Within PET-OMAD-S (machine-learned potential), B1 ZnS is found to have a total energy with respect to the P63mc structure of 269.0 meV per atom.
SiC in P3m1 was studied in PBE+D3(BJ), where its total energy with respect to the P63mc structure equals 1.08 meV per atom.